At the DFT (r2SCAN) level, Ba4Zn4Ge19 [I-42m] shows a density of 5.87 g/cm³, an energy above competing phases of 53 meV/atom, a cohesive energy of 3.55 eV/atom and a states at Fermi level of 0.04 per eV per atom.